baddeleyite-type HfO2, W–Zr defect pair (W_Hf–Zr_Hf), charge 0, spin 1, about C1 symmetry, nucleus: Hf with 7 O at 2.04 to 2.25 Å, 3.42 Å from the atom with the most spin
functional: hybrid DFT (HSE06)
remark: hardly checked against measurements for such a metal; the isotropic part lacks core polarization
principal ¹⁷⁷Hf hyperfine value (smallest in size): 7.95 MHz
principal ¹⁷⁷Hf hyperfine value (middle in size): 8.41 MHz
principal ¹⁷⁷Hf hyperfine value (largest in size): 9.00 MHz